Compound & System & Functional & Remark & Longitudinal sound speed along c at open circuit [km/s] \\
\hline
wurtzite Al0.67Sc0.33N with Ga on 16.7% of the cation sites & (0001) film at -2% biaxial strain, one quasi-random Al24Sc16Ga8N48 cell & r2SCAN+rVV10 & not checked against measurements & 8.70 \\
wurtzite GaN co-doped with Mg (16.7% of cation sites) and Ti (16.7% of cation sites) & (0001) film, εxx = εyy = 0%, single SQS cell (Ga₃₂Mg₈Ti₈N₄₈) & LDA & not checked against measurements & 7.58 \\
wurtzite Al₀.₇₅Sc₀.₂₅N co-doped with Mg (8.33% of cation sites) and Si (8.33% of cation sites) & unstressed, disorder represented by a single Al₂₈Sc₁₂Si₄Mg₄N₄₈ quasirandom cell & r2SCAN & - & 9.22 \\
wurtzite AlN alloyed with La at 25% of cation sites, where La-containing and La-free basal cation planes alternate & relaxed lattice, Al₃₆La₁₂N₄₈ simulation cell & HSE06 & - & 7.88 \\
wurtzite AlN alloyed with Er at 50% of the cation sites & unstressed, disorder represented by a single Al₂₄Er₂₄N₄₈ quasirandom cell & PBEsol & - & 5.59 \\
wurtzite AlN co-doped with Mg (12.5% of cation sites) and Ti (12.5% of cation sites) & unstressed, disorder represented by a single Al₃₆Mg₆Ti₆N₄₈ quasirandom cell & PBEsol & - & 9.35 \\
wurtzite GaN with 6.25% Mg on the cation sublattice compensated by V_N on 2.08% of N sites & unstressed, disorder represented by a single Ga₄₅Mg₃N₄₇ quasirandom cell & LDA & not checked against measurements & 7.96 \\
wurtzite AlN co-doped with B (16.7% of cation sites) and Lu (16.7% of cation sites) & unstressed, disorder represented by a single Al₃₂B₈Lu₈N₄₈ quasirandom cell & PBEsol & - & 7.18 \\
wurtzite AlN with Mg on 25% of the cation sites and Ta on 12.5% of the cation sites & (0001) film at 0% biaxial strain, one quasi-random Al30Mg12Ta6N48 cell & r2SCAN & not checked against measurements & 7.93 \\
wurtzite ZnO alloyed with Be at 25% of the cation sites & (0001) film, εxx = εyy = +3%, single SQS cell (Zn₃₆Be₁₂O₄₈) & r2SCAN & not checked against measurements & 6.63 \\
wurtzite AlN co-doped with Mg (8.33% of cation sites) and Si (8.33% of cation sites) & (0001) film, εxx = εyy = +3%, single SQS cell (Al₄₀Mg₄Si₄N₄₈) & r2SCAN & not checked against measurements & 10.22 \\
wurtzite-structure Zn₀.₆₇Mg₀.₃₃O with 2.08% cation-site occupancy by germanium and 2.08% charge-compensating metal-site vacancies & unstressed, disorder represented by a single Zn₃₀Mg₁₆GeO₄₈ quasirandom cell & LDA & not checked against measurements & 6.52 \\